Within r2SCAN+rVV10, iPrOH adsorbed on amorphous HfO2 with 6.7 OH per nm² (coverage 0.84 per nm², intact) (remark: one small patch, and a learned potential made the glass) is found to have a Bader charge on the adsorbate (net, positive for electron loss) of 0.01 e and a vacuum level shift upon adsorption of -0.17 eV.

F at the [1-100](11-22) STGB in hcp Ru (tilt axis [1-100], boundary plane (11-22)) (0.95 nm² per solute atom) was studied in RPBE (remark: only its sign in r2SCAN was checked against measurements), where its Δ(2γ_int) per solute atom in the Rice-Wang model, solute at its most stable site on either fracture surface (negative = embrittling) equals -4.61 eV.

A C atom (in C7H12HfN; bonded to 3 H and N; C-N 1.45 Å) of the adsorbed product of the step O-Hf(C5H5)(NMe2)2* + H2 → O-HfH(C5H5)(NMe2)* + HNMe2 (earlier: HfCp(NMe2)3 binds at O-H and loses NMe2 as HNMe2) on α-cristobalite SiO2(101) with 4.9 single silanols per nm² (coverage 0.61 per nm²) was studied in r2SCAN on r2SCAN+rVV10 geometries (remark: the product may have lower forms), where its C Bader charge (ground state) equals 0.36 e, its Q_Bader of C (final state, incl. core-hole charge) equals -0.76 e and its number of electrons gained by the adsorbate on core-hole formation from Bader analysis, which overestimates the charge transfer equals 0.09.

An O atom (bonded to 1 Ga and 3 Zn; 3.64 Å from the defect) at an O vacancy holding two H (charge +2; as one H on metal and a hydroxyl; the missing O was bonded to 1 Ga and 2 Zn; nearest metals Ga at 2.1 Å, Zn at 2.2 Å, Zn at 2.5 Å, Zn at 3.3 Å and Ga at 3.9 Å) in low-density a-InGaZnO4 (ρ = 5.53 g/cm³) was studied in r2SCAN meta-GGA (remark: not checked against measurements; a learned potential made the glass; without the cell's charged background, about 0.2 eV higher per unit of positive charge; with the core hole its sign may differ), where its O 1s BE shift (initial state only) vs. mean O BE of the defect-free film equals 0.49 eV and its initial-state O 1s core-level shift (CLS) from the same atom's binding energy in the pristine structure equals -0.01 eV.